Simulation summary

tetragonal BaPdIn2Sn (No. 107), Sn-119 Mossbauer data by DFT (r2SCAN) -> isomer shift against CaSnO3 or SnO2 (Sn) 2.15 mm/s, quadrupole splitting (Sn) 0.11 mm/s, field gradient Vzz (Sn) -1.29 ×10²¹ V/m², field gradient's asymmetry (Sn) 0.00